Computed values

1. amorphous In-Ga mixed oxide with a molar In-to-Ga ratio of 3:1, O atom (bonded to 4 In; 2.48 Å from the defect) at an O vacancy (charge +2; the missing O was bonded to 4 In; nearest metals In at 2.2 Å, In at 2.4 Å, In at 2.7 Å, In at 2.7 Å and In at 3.3 Å): r2SCAN (remark: not checked against measurements; a learned potential made the glass; includes a lasting rearrangement of the glass; without the cell's charged background, about 0.2 eV higher per unit of positive charge; with the core hole its sign may differ) O 1s binding energy shift in the initial-state approximation, relative to the O mean in the pristine film 0.84 eV, O 1s binding energy shift in the initial-state approximation, relative to the same atom without the defect 0.48 eV
2. amorphous mixed oxide of indium, gallium and zinc in the atomic proportions 1:4:1, O atom (bonded to 1 In and 2 Ga; 3.22 Å from the defect) at an O vacancy (charge 0; the missing O was bonded to 3 In and 1 Ga; nearest metals Ga at 1.6 Å, In at 1.8 Å, In at 2.6 Å, In at 2.7 Å and Ga at 3.2 Å): r2SCAN (remark: not checked against measurements; a learned potential made the glass; with the core hole its sign may differ) O 1s binding energy shift in the initial-state approximation, relative to the O mean in the pristine film -0.10 eV, O 1s binding energy shift in the initial-state approximation, relative to the same atom without the defect 0.13 eV
3. amorphous mixed oxide of indium, gallium and zinc in the atomic proportions 10:1:1, O atom (bonded to 3 In and 1 Ga; 2.71 Å from the defect) at an O vacancy holding two H (charge 0; as two H on metals; the missing O was bonded to 3 In and 1 Ga; nearest metals Ga at 1.8 Å, In at 2.3 Å, In at 2.4 Å, In at 2.5 Å and In at 3.6 Å): r2SCAN (remark: not checked against measurements; a learned potential made the glass; includes a lasting rearrangement of the glass; with the core hole its sign may differ) O 1s binding energy shift in the initial-state approximation, relative to the O mean in the pristine film 0.01 eV, O 1s binding energy shift in the initial-state approximation, relative to the same atom without the defect -0.05 eV
4. amorphous In3GaZn2O8 with an amorphous HfO2 overlayer, model's only O atom bonded to two Hf, one Ga and one In in the amorphous HfO2 in a stack: PBEsol on HSE06 geometries (remark: atoms' shifts narrowly missed their lab check; one small model of the interface) initial-state O 1s BE shift vs. the mean BE inside a-HfO2 0.35 eV
5. amorphous Ga-Zn oxide (Ga:Zn = 1:2), O atom (bonded to 2 Ga and 1 Zn; 3.84 Å from the defect) at interstitial H (charge +1; as a hydroxyl; nearest metals Zn at 2.3 Å, Zn at 2.4 Å, Ga at 2.5 Å, Zn at 2.8 Å and Zn at 3.0 Å): r2SCAN (remark: not checked against measurements; a learned potential made the glass; without the cell's charged background, about 0.2 eV higher per unit of positive charge; with the core hole its sign may differ) O 1s binding energy shift in the initial-state approximation, relative to the O mean in the pristine film 0.20 eV, O 1s binding energy shift in the initial-state approximation, relative to the same atom without the defect -0.06 eV
6. amorphous In-Ga mixed oxide with a molar In-to-Ga ratio of 2:1, O atom (bonded to 1 In and 2 Ga; 2.96 Å from the defect) at an O vacancy (charge 0; the missing O was bonded to 1 In and 2 Ga; nearest metals Ga at 1.7 Å, Ga at 2.0 Å, In at 2.4 Å, In at 2.9 Å and Ga at 3.7 Å): r2SCAN (remark: not checked against measurements; a learned potential made the glass; it may ionize in a larger cell; with the core hole its sign may differ) O 1s binding energy shift in the initial-state approximation, relative to the O mean in the pristine film 0.68 eV, O 1s binding energy shift in the initial-state approximation, relative to the same atom without the defect 0.14 eV
7. InGaZnO4 in the amorphous phase, O atom (bonded to 1 In and 2 Ga; 3.67 Å from the defect) at interstitial H (charge +1; as a hydroxyl; nearest metals Ga at 2.5 Å, Ga at 2.5 Å, In at 2.8 Å, In at 2.8 Å and Ga at 3.2 Å): r2SCAN (remark: not checked against measurements; a learned potential made the glass; includes a lasting rearrangement of the glass; without the cell's charged background, about 0.2 eV higher per unit of positive charge; with the core hole its sign may differ) O 1s binding energy shift in the initial-state approximation, relative to the O mean in the pristine film -0.32 eV, O 1s binding energy shift in the initial-state approximation, relative to the same atom without the defect -0.36 eV
8. amorphous In-Zn oxide (In:Zn = 1:1), O atom (bonded to 3 In; 3.25 Å from the defect) at interstitial H (charge -1; as H on metal; nearest metals Zn at 1.6 Å, Zn at 1.6 Å, In at 2.9 Å, In at 2.9 Å and In at 3.2 Å): r2SCAN (remark: not checked against measurements; a learned potential made the glass; usually not the lowest form at this charge; includes a lasting rearrangement of the glass; without the cell's charged background, about 0.2 eV higher per unit of positive charge; with the core hole its sign may differ) O 1s binding energy shift in the initial-state approximation, relative to the O mean in the pristine film -0.16 eV, O 1s binding energy shift in the initial-state approximation, relative to the same atom without the defect -0.04 eV
9. amorphous In-Ga-Zn oxide (In:Ga:Zn = 2:1:1), O atom (bonded to 3 In and 1 Ga; 2.69 Å from the defect) at an O vacancy with one H 2.3 Å away (charge -1; as H on metal; the missing O was bonded to 1 In and 2 Ga; the metals nearest to the vacant site are Ga at 1.7 Å, In at 1.7 Å, Ga at 2.2 Å, Zn at 3.2 Å and In at 3.2 Å): r2SCAN (remark: not checked against measurements; a learned potential made the glass; it may ionize in a larger cell; metals trap two of the electrons, and in HSE06 such forms are almost never as stable as charge +1; without the cell's charged background, about 0.2 eV higher per unit of positive charge; with the core hole its sign may differ) O 1s binding energy shift in the initial-state approximation, relative to the O mean in the pristine film 0.42 eV, O 1s binding energy shift in the initial-state approximation, relative to the same atom without the defect 0.24 eV
10. amorphous In-Zn mixed oxide with a molar In-to-Zn ratio of 1:2, O atom (bonded to 4 In; 2.67 Å from the defect) at an O vacancy (charge +2; the missing O was bonded to 2 In and 2 Zn; nearest metals Zn at 2.1 Å, Zn at 2.3 Å, In at 2.4 Å, In at 2.4 Å and Zn at 2.8 Å): r2SCAN (remark: not checked against measurements; a learned potential made the glass; includes a lasting rearrangement of the glass; without the cell's charged background, about 0.2 eV higher per unit of positive charge; with the core hole its sign may differ) O 1s binding energy shift in the initial-state approximation, relative to the O mean in the pristine film 0.32 eV, O 1s binding energy shift in the initial-state approximation, relative to the same atom without the defect 0.41 eV
11. amorphous In-Ga mixed oxide with a molar In-to-Ga ratio of 1:5, O atom (bonded to 3 Ga; 2.19 Å from the defect) at an O vacancy (charge +2; the missing O was bonded to 3 Ga; nearest metals Ga at 2.0 Å, Ga at 2.0 Å, Ga at 2.3 Å, Ga at 2.8 Å and Ga at 3.0 Å): r2SCAN (remark: not checked against measurements; a learned potential made the glass; without the cell's charged background, about 0.2 eV higher per unit of positive charge; with the core hole its sign may differ) O 1s binding energy shift in the initial-state approximation, relative to the O mean in the pristine film 0.24 eV, O 1s binding energy shift in the initial-state approximation, relative to the same atom without the defect 0.55 eV
12. amorphous In-Ga oxide (In:Ga = 1:2), O atom (bonded to 2 In and 1 Ga; 3.73 Å from the defect) at an O vacancy holding one H (charge -1; as H on metal; the missing O was bonded to 3 In and 1 Ga; nearest metals Ga at 1.8 Å, In at 2.2 Å, In at 2.4 Å, In at 2.7 Å and Ga at 2.8 Å): r2SCAN (remark: not checked against measurements; a learned potential made the glass; metals trap two of the electrons, and in HSE06 such forms are almost never as stable as charge +1; includes a lasting rearrangement of the glass; without the cell's charged background, about 0.2 eV higher per unit of positive charge; with the core hole its sign may differ) O 1s binding energy shift in the initial-state approximation, relative to the O mean in the pristine film -0.68 eV, O 1s binding energy shift in the initial-state approximation, relative to the same atom without the defect 0.05 eV
13. amorphous mixed oxide of indium, gallium and zinc in the atomic proportions 3:2:1, O atom (bonded to 2 In and 1 Ga; 3.35 Å from the defect) at an O vacancy (charge +2; the missing O was bonded to 2 In and 1 Ga; nearest metals Ga at 2.1 Å, In at 2.4 Å, In at 2.4 Å, In at 3.5 Å and Ga at 3.7 Å): r2SCAN (remark: not checked against measurements; a learned potential made the glass; without the cell's charged background, about 0.2 eV higher per unit of positive charge; with the core hole its sign may differ) O 1s binding energy shift in the initial-state approximation, relative to the O mean in the pristine film 0.06 eV, O 1s binding energy shift in the initial-state approximation, relative to the same atom without the defect 0.46 eV
14. amorphous Ga-Zn mixed oxide with a molar Ga-to-Zn ratio of 2:1, O atom (bonded to 3 Ga; 3.14 Å from the defect) at an O vacancy (charge 0; the missing O was bonded to 2 Ga and 1 Zn; nearest metals Ga at 1.4 Å, Ga at 1.7 Å, Zn at 2.1 Å, Ga at 3.5 Å and Ga at 3.8 Å): r2SCAN (remark: not checked against measurements; a learned potential made the glass; with the core hole its sign may differ) O 1s binding energy shift in the initial-state approximation, relative to the O mean in the pristine film 0.18 eV, O 1s binding energy shift in the initial-state approximation, relative to the same atom without the defect -0.18 eV
15. amorphous mixed oxide of indium, gallium and zinc in the atomic proportions 2:1:2, O atom (bonded to 1 Ga and 2 Zn; to 1 In, 1 Ga and 2 Zn without the defect; 3.36 Å from the defect) at an O vacancy with one H 2.1 Å away (charge -1; as H on metal; the missing O was bonded to 3 In and 1 Zn; the metals nearest to the vacant site are Zn at 1.7 Å, In at 1.7 Å, In at 2.1 Å, In at 2.6 Å and Zn at 3.6 Å): r2SCAN (remark: not checked against measurements; a learned potential made the glass; it may ionize in a larger cell; metals trap two of the electrons, and in HSE06 such forms are almost never as stable as charge +1; without the cell's charged background, about 0.2 eV higher per unit of positive charge; with the core hole its sign may differ) O 1s binding energy shift in the initial-state approximation, relative to the O mean in the pristine film 0.14 eV, O 1s binding energy shift in the initial-state approximation, relative to the same atom without the defect -0.29 eV
16. amorphous Ga-Zn mixed oxide with a molar Ga-to-Zn ratio of 1:1, O atom (bonded to 1 Ga and 3 Zn; 3.25 Å from the defect) at an O vacancy holding one H (charge +1; as H on metal; the missing O was bonded to 2 Ga and 1 Zn; nearest metals Zn at 1.9 Å, Ga at 2.0 Å, Ga at 3.1 Å, Zn at 3.3 Å and Zn at 3.5 Å): r2SCAN (remark: not checked against measurements; a learned potential made the glass; without the cell's charged background, about 0.2 eV higher per unit of positive charge; with the core hole its sign may differ) O 1s binding energy shift in the initial-state approximation, relative to the O mean in the pristine film 0.59 eV, O 1s binding energy shift in the initial-state approximation, relative to the same atom without the defect 0.26 eV
17. amorphous In-Ga mixed oxide with a molar In-to-Ga ratio of 1:1, O atom (bonded to 3 In and 1 Ga; 3.24 Å from the defect) at an O vacancy holding one H (charge -1; as H on metal; the missing O was bonded to 2 In and 2 Ga; nearest metals Ga at 1.9 Å, In at 2.1 Å, In at 2.2 Å, Ga at 2.3 Å and Ga at 3.6 Å): r2SCAN (remark: not checked against measurements; a learned potential made the glass; metals trap two of the electrons, and in HSE06 such forms are almost never as stable as charge +1; without the cell's charged background, about 0.2 eV higher per unit of positive charge; with the core hole its sign may differ) O 1s binding energy shift in the initial-state approximation, relative to the O mean in the pristine film -0.03 eV, O 1s binding energy shift in the initial-state approximation, relative to the same atom without the defect 0.10 eV
18. amorphous In-Ga-Zn oxide (In:Ga:Zn = 2:3:1), O atom (bonded to 2 Ga and 1 Zn; 3.51 Å from the defect) at an O vacancy (charge +2; the missing O was bonded to 2 Ga and 1 Zn; nearest metals Ga at 2.0 Å, Zn at 2.1 Å, Zn at 2.7 Å, Ga at 3.2 Å and Ga at 3.2 Å): r2SCAN (remark: not checked against measurements; a learned potential made the glass; includes a lasting rearrangement of the glass; without the cell's charged background, about 0.2 eV higher per unit of positive charge; with the core hole its sign may differ) O 1s binding energy shift in the initial-state approximation, relative to the O mean in the pristine film 0.60 eV, O 1s binding energy shift in the initial-state approximation, relative to the same atom without the defect 0.78 eV
19. amorphous mixed oxide of indium, gallium and zinc in the atomic proportions 3:1:1, O atom (bonded to 2 In and 2 Ga; to 2 In and 1 Ga without the defect; 2.86 Å from the defect) at interstitial H (charge -1; as H on metal; nearest metals Zn at 1.6 Å, In at 1.9 Å, In at 3.0 Å, In at 3.4 Å and In at 3.5 Å): r2SCAN (remark: not checked against measurements; a learned potential made the glass; usually not the lowest form at this charge; without the cell's charged background, about 0.2 eV higher per unit of positive charge; with the core hole its sign may differ) O 1s binding energy shift in the initial-state approximation, relative to the O mean in the pristine film -0.12 eV, O 1s binding energy shift in the initial-state approximation, relative to the same atom without the defect 0.23 eV
20. amorphous mixed oxide of indium, gallium and zinc in the atomic proportions 1:1:2, O atom (bonded to 2 In and 1 Zn; 3.91 Å from the defect) at interstitial H (charge +1; as a hydroxyl; nearest metals Zn at 2.4 Å, In at 2.6 Å, In at 2.7 Å, Zn at 2.9 Å and Zn at 3.0 Å): r2SCAN (remark: not checked against measurements; a learned potential made the glass; without the cell's charged background, about 0.2 eV higher per unit of positive charge; with the core hole its sign may differ) O 1s binding energy shift in the initial-state approximation, relative to the O mean in the pristine film -0.15 eV, O 1s binding energy shift in the initial-state approximation, relative to the same atom without the defect 0.11 eV
21. amorphous Ga-Zn mixed oxide with a molar Ga-to-Zn ratio of 1:5, O atom (neighbours Zn at 1.84 Å (which has 4 O), Zn at 1.98 Å (4 O), Zn at 1.99 Å (4 O), Zn at 2.09 Å (4 O)), defect-free quenched configuration #5: r2SCAN (remark: not checked against measurements; a learned potential made the glass) O 1s binding energy shift in the initial-state approximation, relative to the O mean in the pristine film -0.05 eV
22. amorphous In-Zn mixed oxide with a molar In-to-Zn ratio of 1:3, O atom (bonded to 1 In and 3 Zn; 3.07 Å from the defect) at an O vacancy (charge 0; the missing O was bonded to 2 In and 1 Zn; nearest metals Zn at 1.2 Å, In at 1.9 Å, In at 2.1 Å, Zn at 3.2 Å and Zn at 3.4 Å): r2SCAN (remark: not checked against measurements; a learned potential made the glass; with the core hole its sign may differ) O 1s binding energy shift in the initial-state approximation, relative to the O mean in the pristine film 0.07 eV, O 1s binding energy shift in the initial-state approximation, relative to the same atom without the defect 0.01 eV
23. amorphous Ga-Zn mixed oxide with a molar Ga-to-Zn ratio of 5:1, O atom (bonded to 3 Ga; 3.78 Å from the defect) at an O vacancy (charge 0; the missing O was bonded to 3 Ga; nearest metals Ga at 1.6 Å, Ga at 1.7 Å, Ga at 2.3 Å, Ga at 3.2 Å and Ga at 3.3 Å): r2SCAN (remark: not checked against measurements; a learned potential made the glass; includes a lasting rearrangement of the glass; with the core hole its sign may differ) O 1s binding energy shift in the initial-state approximation, relative to the O mean in the pristine film 0.34 eV, O 1s binding energy shift in the initial-state approximation, relative to the same atom without the defect -0.20 eV
24. amorphous In-Zn mixed oxide with a molar In-to-Zn ratio of 5:1, O atom (neighbours In at 2.14 Å (which has 5 O), In at 2.14 Å (6 O), In at 2.23 Å (6 O), In at 2.30 Å (6 O)), defect-free quenched configuration #6: r2SCAN (remark: not checked against measurements; a learned potential made the glass) O 1s binding energy shift in the initial-state approximation, relative to the O mean in the pristine film -0.07 eV